Q: What does DFT (r2SCAN) give for V5PdPt4 (P4/mmm)?
A: The plasma frequency is 4.07 eV, the rms Fermi velocity is 3.64 ×10⁵ m/s, the resistivity times mean free path is 11.6 ×10⁻¹⁶ Ω m², the lowest plasma frequency is 3.86 eV, the highest plasma frequency is 4.17 eV and the resistivity times mean free path along best axis is 10.7 ×10⁻¹⁶ Ω m².

Task: estimate the DFT (r2SCAN) result for Ga₂Cu₄Ca₃ (C2/m).
Answer: plasma frequency 3.93 eV, rms Fermi velocity 5.12 ×10⁵ m/s, resistivity times mean free path 18.8 ×10⁻¹⁶ Ω m², lowest plasma frequency 2.25 eV, highest plasma frequency 5.08 eV and resistivity times mean free path along best axis 12.7 ×10⁻¹⁶ Ω m²

Q: What does DFT (r2SCAN) give for VFePd2 (P4/mmm)?
A: The plasma frequency is 3.58 eV, the rms Fermi velocity is 3.44 ×10⁵ m/s, the resistivity times mean free path is 16.1 ×10⁻¹⁶ Ω m², the lowest plasma frequency is 3.39 eV, the highest plasma frequency is 3.95 eV and the resistivity times mean free path along best axis is 13.3 ×10⁻¹⁶ Ω m².

Task: estimate the DFT (r2SCAN) result for La3AcH8 (Pm-3m).
Answer: plasma frequency 3.90 eV, rms Fermi velocity 5.48 ×10⁵ m/s and resistivity times mean free path 18.0 ×10⁻¹⁶ Ω m²

Task: estimate the DFT (r2SCAN) result for Tl₇Na₂ (P-31m).
Answer: plasma frequency 4.96 eV, rms Fermi velocity 7.84 ×10⁵ m/s, resistivity times mean free path 17.2 ×10⁻¹⁶ Ω m², lowest plasma frequency 4.22 eV, highest plasma frequency 5.28 eV and resistivity times mean free path along best axis 16.0 ×10⁻¹⁶ Ω m²

Q: What does DFT (r2SCAN) give for Al₃Pd₂Rh (P4/mmm)?
A: The plasma frequency is 6.23 eV, the rms Fermi velocity is 8.72 ×10⁵ m/s, the resistivity times mean free path is 11.9 ×10⁻¹⁶ Ω m², the lowest plasma frequency is 6.20 eV, the highest plasma frequency is 6.24 eV and the resistivity times mean free path along best axis is 11.3 ×10⁻¹⁶ Ω m².

Q: What does DFT (r2SCAN) give for ZnMgTh (P-62m)?
A: The plasma frequency is 1.85 eV, the rms Fermi velocity is 2.63 ×10⁵ m/s, the resistivity times mean free path is 41.8 ×10⁻¹⁶ Ω m², the lowest plasma frequency is 1.70 eV, the highest plasma frequency is 2.12 eV and the resistivity times mean free path along best axis is 34.2 ×10⁻¹⁶ Ω m².

Task: estimate the DFT (r2SCAN) result for Rh₃Ba₂Ge (R-3m).
Answer: plasma frequency 3.82 eV, rms Fermi velocity 5.00 ×10⁵ m/s, resistivity times mean free path 18.7 ×10⁻¹⁶ Ω m², lowest plasma frequency 3.69 eV, highest plasma frequency 4.07 eV and resistivity times mean free path along best axis 17.9 ×10⁻¹⁶ Ω m²